Within DFT-r2SCAN, an O atom (bonded to 1 In and 2 Ga; 3.33 Å from the defect) at interstitial H (charge -1; as a hydroxyl; nearest metals Zn at 2.4 Å, Ga at 2.5 Å, In at 2.6 Å, In at 2.7 Å and Zn at 3.0 Å) in amorphous InGaZnO4 (cooled at 3 K/ps) (remark: not checked against measurements; a learned potential made the glass; it may ionize in a larger cell; metals trap two of the electrons, and in HSE06 such forms are almost never as stable as charge +1; includes a lasting rearrangement of the glass; without the cell's charged background, about 0.2 eV higher per unit of positive charge; with the core hole its sign may differ) is found to have an initial-state O 1s core-level shift (CLS) from the mean O binding energy in the defect-free film of 0.09 eV and a ΔEB(O 1s, initial state) with respect to the same site in the defect-free cell of -0.03 eV.